According to HSE06, hexagonal zinc telluride in No. 186 (biaxially strained by -2.4% in the (10-10) plane, cell otherwise fixed) has an electron effective mass of 0.20 mₑ. Experimentally, unstrained ZnTe (F-43m) has an electron mass of 0.12 m_e (weighted average over directions). According to PET-OMat-S (machine-learned potential), FeCo4Cu3 in No. 47 has a formation energy from the elements of 0.12 eV atom⁻¹. According to GGA-PBEsol, AgGaTe2 (silver gallium ditelluride) in No. 38 (fixed AgAlTe2 cell) has a near-Fermi-level density of states (DOS, window half-width ≈ 0.4 eV) of 0.269 states/eV per atom. At the GGA-PBEsol level, ordered LaPd2Ga0.5Al1.5 in No. 115 (-2.4% [001] uniaxial strain) shows a near-Fermi-level density of states (DOS, window half-width ≈ 0.2 eV) of 0.626 states/eV per atom and a uniaxial tensile stress (negative in compression) of -1.200 GPa. According to r²SCAN, BaSrHgGe in No. 215 has a ρ_calc of 6.445 g/cc, an avg. NN distance rNN of 3.411 Å and an a-axis lattice constant of 8.007 Å. At the GGA-PBEsol level, Cs2KRbSe6 in Cm (on the lattice of Cs2KRbTe6) shows a theoretical bandgap of 0.79 eV. According to HSE06, Cd5BeS3Se3 in P3m1 has a theoretical bandgap of 1.77 eV. At the r²SCAN level, Ta4VW in No. 47 shows a theoretical bandgap of 0.00 eV. At the GGA-PBEsol level, stannite-type Cu2HgGeS4 (+1% [100] uniaxial strain) shows a strain energy of 0.242 meV per atom and a uniaxial tensile stress (negative in compression) of 0.491 GPa. According to r²SCAN, IrTl2AsO8 in Cmmm has a ρ_calc of 8.993 g/cc, an avg. NN distance rNN of 1.924 Å, an a-axis lattice constant of 6.748 Å, a cell parameter along the b axis of 7.058 Å, a lattice parameter c of 6.233 Å and an average nearest-neighbor distance at the 6-coordinate As site of 1.871 Å. According to HISS, UPt4B in No. 191 (remark: doubtful: the cells may be in different spin or electronic states, so their differences needn't come from the stated change) has a magnetization M of 0.34 Bohr magnetons per atom. According to MACE-MPA-0 (machine-learned potential), Hf4Ru5Ga in No. 123 has a formation energy from the elements of -0.74 eV atom⁻¹. At the vdW-DF level, CrMn2I6 in C2/m (-0.5% biaxial strain in the (001) plane) shows a magnetization M of 1.56 Bohr magnetons per atom. According to PET-MAD-S 1.6 (machine-learned potential), Ga2AlAsSe3 in No. 8 has a volume per atom of 24.6 Å^3/atom. According to LDA, ordered Hf0.5Zr1.5MoGe2 in No. 38 has a near-Fermi-level density of states (DOS, window half-width ≈ 0.2 eV) of 0.339 states/eV per atom. According to GGA-PBEsol, AuBGeS4 in No. 82 (fixed AgBGeS4 cell) has a Debye temperature from elastic constants of 245.6 K. At the rev-vdW-DF2 level, SrIrGe3 in I4mm (+1.5% uniaxial strain along [110]) shows a near-Fermi-level density of states (DOS, window half-width ≈ 0.2 eV) of 0.337 states/eV per atom. At the r2SCAN+rVV10 level, Ca2CrP3 in No. 2 shows a near-Fermi-level density of states (DOS, window half-width ≈ 0.4 eV) of 0.385 states/eV per atom. At the MACE-MPA-0 (machine-learned potential) level, Sr3Sc3Ge2NbO14 in No. 150 shows a volume per atom of 14.8 Å^3/atom. At the PET-OMat-S (machine-learned potential) level, V2RhPd in No. 123 shows a bulk elastic modulus of 197 GPa. According to Stillinger-Weber (force field), Cd6TeS5 in No. 157 has a bulk elastic modulus of 58 GPa. At the SevenNet-l3i5 (machine-learned potential) level, Zn7CuO8 in No. 123 ((110) biaxial strain, ε = -2%) shows a strain energy of 6.465 meV per atom and an average in-plane stress (tensile positive) of -5.140 GPa. At the MACE-MPA-0 (machine-learned potential) level, Zr5C4 in No. 166 shows a formation energy from the elements of -0.82 eV atom⁻¹. According to PBEsol+DMFT, MnPtGe in No. 194 has a largest persistent d-electron local moment in the paramagnet of 3.421 μB and a highest instantaneous on-site magnetic moment of the d electrons of 3.592 μB.